ordered Na2Mo0.5W0.5O4 (F-43m), uniaxial strain ∥ [110]: +1.2% by HSE06@PBE -> calculated band gap Eg 6.36 eV